First-principles data

| compound | symmetry | theory | density [g/cm³] | energy above competing phases [meV/atom] |
|---|---|---|---|---|
| KNiCl3 | Pm-3m | r2SCAN+U+rVV10 | 3.07 | 38 |